DFT results

- amorphous O0.6667Ge0.3333, O-site vacancy (VO): hybrid DFT (HSE06) (remark: this method missed its lab check; a learned potential made the glass; often inside a band) standard deviation over sites of the vertical level above valence band (charge +1 to +2) 0.63 eV, standard deviation over sites of the vertical level above valence band (charge 0 to +1) 0.22 eV, standard deviation over sites of the vertical level above valence band (charge -1 to -2) 0.22 eV
- amorphous Sb0.5S0.5: r2SCAN+rVV10 (remark: a learned potential made the glass; its conductivities tend to be high) Cahill-Pohl minimum thermal conductivity at 300 K 0.31 W/(m K), Cahill-Pohl minimum thermal conductivity at high temperature 0.31 W/(m K), longitudinal speed of sound 2.50 km/s, transverse speed of sound 1.37 km/s
- amorphous Si0.6Al0.23Ca0.17OxNy (N/(N+O) = 0.59): r2SCAN+rVV10 (remark: a learned potential made the glass; this method failed its lab check; its conductivities tend to be low) Allen-Feldman thermal conductivity (600 K) 1.37 W/(m K)
- amorphous Al0.39Si0.31Hf0.21Zr0.09OxNy (N/(N+O) = 0.44): r2SCAN+rVV10 (remark: a learned potential made the glass) density 4.91 g/cm³
- amorphous Y0.54Hf0.34Ti0.12O1.73: r2SCAN+rVV10 (remark: a learned potential made the glass) density 6.53 g/cm³
- amorphous Si0.7Y0.18B0.12OxNy (N/(N+O) = 0.57): r2SCAN+rVV10 (remark: a learned potential made the glass) density 3.279 g/cm³, Young's modulus 149.070 GPa, mean coordination of the cations 4.293, mean bond length 1.859 Å, formation energy -1.948 eV/atom
- amorphous Al0.6Si0.22Ti0.18O1.7: r2SCAN+rVV10 (remark: a learned potential made the glass; this method failed its lab check; its conductivities tend to be low) Allen-Feldman thermal conductivity (600 K) 1.45 W/(m K)
- amorphous Hf50Ti26Si24 oxide: r2SCAN with HSE06's shift (remark: a learned potential made the glass) calculated Tauc gap 4.293 eV, refractive index at 633 nm 2.023
- amorphous Si0.78Y0.22OxNy (N/(N+O) = 0.73): r2SCAN+rVV10 (remark: a learned potential made the glass) density 3.569 g/cm³, Young's modulus 180.229 GPa, mean coordination of the cations 4.592, mean bond length 1.947 Å, formation energy -1.753 eV/atom
- amorphous Sb44Ge21Se24Te11: r2SCAN with HSE06's shift (remark: a learned potential made the glass) refractive index at 1550 nm 4.730
- amorphous O0.6In0.4, Ru atom occupying an In site (RuIn), average over sites: hybrid DFT (HSE06) (remark: this method missed its lab check; a learned potential made the glass) vertical level above valence band (charge +3 to +2) 1.63 eV, vertical level below conduction band (charge +3 to +2) 0.49 eV, vertical level above valence band (charge +1 to +2) 0.64 eV, vertical level below conduction band (charge +1 to +2) 1.48 eV, vertical level above valence band (charge 0 to +1) 1.62 eV, vertical level below conduction band (charge 0 to +1) 0.50 eV
- amorphous Si0.75Zr0.25OxNy (N/(N+O) = 0.4): r2SCAN+rVV10 (remark: a learned potential made the glass) harmonic heat capacity (500 K) 0.772 J/(g K), harmonic heat capacity (600 K) 0.819 J/(g K)
- amorphous Si-N (30 at.% N, balance Si, mass density 2.268 g cm⁻³): r2SCAN+rVV10 (remark: a learned potential made the glass) Young's modulus 120.085 GPa, mean coordination 3.623, mean bond length 2.085 Å, formation energy -0.329 eV/atom, pressure -4.832 GPa
- amorphous Ta44Zr33Al23 oxide: r2SCAN+rVV10 (remark: a learned potential made the glass; this method failed its lab check; its conductivities tend to be low) Allen-Feldman thermal conductivity at 300 K 0.822 W/(m K), thermal diffusivity at 300 K 0.348 mm²/s
- amorphous Si0.53Al0.47OxNy (N/(N+O) = 0.41): r2SCAN with HSE06's shift (remark: a learned potential made the glass) calculated Tauc gap 5.034 eV, refractive index at 633 nm 1.766
- amorphous O0.5714Al0.2857Mg0.1429, C in an interstitial position (C_i), average over sites: hybrid DFT (HSE06) (remark: this method missed its lab check; a learned potential made the glass) vertical level above valence band (charge +3 to +2) 3.39 eV, vertical level below conduction band (charge +3 to +2) 1.75 eV, vertical level above valence band (charge +1 to +2) 0.70 eV, vertical level below conduction band (charge +1 to +2) 4.47 eV, vertical level above valence band (charge +1 to 0) 5.16 eV, vertical level below conduction band (charge +1 to 0) -0.02 eV